When a Ge(110)/BeTe(110) stack is calculated with r2SCAN+rVV10 with HSE06 band edges (remark: this method missed its lab check), the conduction band discontinuity ΔEc (positive if higher in Ge) is -0.60 eV.
We ran r2SCAN+rVV10 with HSE06 band edges on ML SnSe2 in contact with Ti(0001) (remark: the sheet didn't stay whole; this method failed a lab check: a barrier's change between two contacts, against spectra) and found that its φBn is 0.729 eV and its φBp is 0.706 eV.
We ran a dielectric-dependent hybrid with spin–orbit coupling on the β-Ga1.5Al0.5O3–β-In0.5Al1.5O3 heterointerface on a (010) β-Ga1.5Al0.5O3 substrate (remark: this method failed a lab check: barrier for holes) and found that its valence band discontinuity ΔEv (positive if higher in β-Ga1.5Al0.5O3) is 0.292 eV.
We ran r2SCAN+rVV10 on a film of CoSi(110) on CuAlTe2(110) (remark: this method failed a lab check: work of separation) and found that its separation work is 1.15 J m-2.
We ran r2SCAN+rVV10 with HSE06 band edges on Fm-3m VN(100) on C2/m Sc2Si2O7(010) (remark: this method failed a lab check: a barrier's change between two metals on one substrate) and found that its φBn is 2.39 eV and its φBp is 4.00 eV.
When a film of Ta2Te3(20-1) on Pr2O2Se(0001) is calculated with r2SCAN+rVV10 (remark: this method failed a lab check: work of separation), the separation work is 0.35 J m-2.
We ran r2SCAN+rVV10 on a film of body-centered cubic W(100) on InTaO4(010) and found that its shortest interatomic distance across the interface is 2.05 Å and its interface dipole potential is 0.68 eV.
We ran HSE06 with spin–orbit coupling on the Al0.875In0.125As–Ge heterointerface on a (110) Ge substrate (remark: this method failed a lab check: barrier for electrons) and found that its conduction band discontinuity ΔEc (positive if higher in Ge) is -0.036 eV.
When Al2O3 with a crystalline Mo3Pb overlayer, with 2 O/nm² at the interface is calculated with r2SCAN with HSE06 band edges (remark: a learned potential made the glass; doubtful), the φBp is 4.187 eV.
When InGaAs2 covered by Y0.7Hf0.3O1.65 is calculated with DFT-r2SCAN (remark: a learned potential made the glass; this method failed its lab check), the insulator density is 6.250 g/cc and the high-frequency dielectric constant of the insulator is 3.894.
We ran r2SCAN+rVV10 with HSE06 band edges on a cubic CuI(110)/TmNiSb(110) stack (remark: 4f levels left out) and found that its valence band discontinuity ΔEv (positive if higher in CuI) is -0.84 eV and its conduction band discontinuity ΔEc (positive if higher in CuI) is 1.33 eV.
When ZrO2 with a NiW overlayer is calculated with DFT-r2SCAN (remark: a learned potential made the glass), the work function Φ of the detached electrode is 4.401 eV and the W_sep (unrelaxed) is 2.706 J m-2.
We ran r2SCAN+rVV10 with HSE06 band edges on a hexagonal MoTe2(0001)/Bi2Te2S(0001) stack and found that its valence band discontinuity ΔEv (positive if higher in MoTe2) is 0.04 eV.
When a film of CoPt(100) on tetragonal PbTiO3(100) is calculated with r2SCAN+rVV10 (remark: this method failed a lab check: work of separation), the separation work is 1.87 J m-2.
We ran r2SCAN+rVV10 on a film of YPt2(111) on InSe(0001) [P6_3/mmc] (remark: this method failed a lab check: work of separation) and found that its separation work is 1.48 J m-2.
When a film of LiPb(10-11) on YInO3(10-10) is calculated with r2SCAN+rVV10 (remark: this method failed a lab check: work of separation), the separation work is 1.71 J m-2.